[r2SCAN+rVV10//rev-vdW-DF2] (CH3)3CNH2 adsorbed on Mo(110) precovered with 2.3 (EtCp) per nm², 1.75 nm² cell (remark: the same calculation in rev-vdW-DF2 missed its lab check on clean surfaces; the clean surface's cell may differ in width): change in adsorption energy from the clean surface (positive if weaker) = 0.65 eV